Calculated properties

According to r²SCAN, monoclinic AgBO<sub>2</sub> [C2/m, No. 12] has a m<sub>e</sub>* (29° from [101]) of 0.41 m₀, a m<sub>e</sub>* (9° from [10−1]) of 0.88 m₀ and an electron m* (∥ b) of 1.8 m₀.
According to r²SCAN, Pb5V3O12F [P63/m] has a V/N of 16 Å³ per atom.
At the r²SCAN level, orthorhombic U<sub>2</sub>Fe<sub>3</sub>Si<sub>5</sub> [Ibam, No. 72] shows a U 6d orbital occupancy per atom of 3.1, an occupied U 6d band center relative to the Fermi level of -3.57 eV, a U 5f orbital occupancy per atom of 2.9, an occupied U 5f band center relative to the Fermi level of -0.78 eV, a Fe 3d orbital occupancy per atom of 7.0 and an occupied Fe 3d band center relative to the Fermi level of -2.18 eV.
At the r²SCAN level, rhombohedral Ca<sub>4</sub>HfTa<sub>3</sub>N<sub>8</sub> [R-3m, No. 166] shows a ⟨q<sub>Bader</sub>⟩(Ca) of 1.38 e, a ⟨q<sub>Bader</sub>⟩(Hf) of 2.28 e, a ⟨q<sub>Bader</sub>⟩(Ta) of 2.34 e and a ⟨q<sub>Bader</sub>⟩(N) of -1.85 e.